formula  symmetry  case  method  remark  result  experimental value
rhombohedral Cd<sub>2</sub>SnGeO<sub>6</sub>  R3, No. 146  (0001) biaxial strain, ε = +1%  PBE  -  harmonic average of the effective mass of holes over crystal directions 2.204 m_e; strain energy per atom 2.264 meV atom⁻¹; average in-plane normal stress (+ tensile, − compressive) 3.225 GPa  -
trigonal CaAgGaSb<sub>2</sub>  P3m1, No. 156  (0001) biaxial strain, ε = +2%  MACE-MPA-0 (machine-learned potential)  -  strain energy per atom 5.061 meV atom⁻¹; average in-plane normal stress (+ tensile, − compressive) 1.371 GPa  -
Mg3CdF8  Cmmm  +1.5% uniaxial strain along [100]  PET-OMAD-S (machine-learned potential)  -  strain energy per atom 1.271 meV atom⁻¹; uniaxial stress (tension positive) 2.232 GPa  -
tetragonal MgSnS<sub>2</sub>  P4/mmm, No. 123  at the lattice parameters of MgSnSe<sub>2</sub>  LDA  -  electronic DOS in a window of about ±0.2 eV centered on the Fermi energy 0.050 states/eV per atom  -
hexagonal WMoS<sub>4</sub>  P-6m2, No. 187  -  PBE+D3(BJ)  -  heat of formation -0.99 eV per atom  -
tetragonal bismuth dioxide  P4<sub>2</sub>/mnm, No. 136  +3.6% axial strain in the [001] direction  PET-OMat-S (machine-learned potential)  -  strain energy per atom 9.283 meV atom⁻¹; uniaxial stress (tension positive) 5.187 GPa  -
ZnHgBr<sub>4</sub>  -  two-dimensional (2D) nanosheet, +2.4% in-plane biaxial strain  PBEsol  doubtful  m<sub>e</sub>* 0.46 m_e  -
trigonal InGaP<sub>2</sub>  P3m1, No. 156  -  PBE  -  cell parameter a 4.053 angstrom; lattice parameter c 19.92 angstrom; ρ<sub>calc</sub> 4.333 g/cm3; average nearest-neighbor distance 2.449 angstrom; min. Ga–1NN distance 2.377 angstrom; longest Ga–X distance (X = first-shell neighbor) 2.454 angstrom  -
Ba2TiSnO6  P4mm  -  PBEsol  -  cell parameter a 5.717 angstrom; lattice parameter c 4.135 angstrom; ρ<sub>calc</sub> 6.601 g/cm3; average nearest-neighbor distance 2.136 angstrom; min. O–1NN distance 1.819 angstrom; longest O–X distance (X = first-shell neighbor) 2.078 angstrom  -
orthorhombic PtAl<sub>7</sub>  Pmmm, No. 47  -  MACE-MPA-0 (machine-learned potential)  -  wavenumber of the lowest-lying optical phonon at the Brillouin zone centre (negative if imaginary) 57.56 cm^-1  -
anatase (titanium dioxide)  -  (100) biaxial strain, ε = -2%  r2SCAN  -  m<sub>e</sub>* 0.60 m_e  unstrained TiO2 (anatase, I41/amd): electron mass 1 m_e (smallest effective mass, slightly oxygen-deficient)
rhombohedral HfTaCSi  R3m, No. 160  (0001) biaxial strain, ε = +2.4%  PBE  -  strain perpendicular to the (0001) plane -3.199 %  -
tetragonal LaNiRhGe<sub>2</sub>  P4/nmm, No. 129  -  PBE  -  cell parameter a 4.239 angstrom; lattice parameter c 9.986 angstrom  -
tetragonal platinum(II) sulfide  P4<sub>2</sub>/mmc, No. 131  -  GFN1-xTB (tight binding)  doubtful: it relaxed to a cell whose proportions differ from the given one's by over 8%; without LO-TO splitting  top zone-centre optical mode 370 cm^-1  -
Bi5SbTe9  -  sheet, -0.5% biaxial strain in its plane  PBEsol  doubtful  harmonic average of the effective mass of holes over crystal directions 1.144 m_e  -
BiFe2AlO6  R3  -  PBE  -  m<sub>e</sub>* 1.72 m_e  -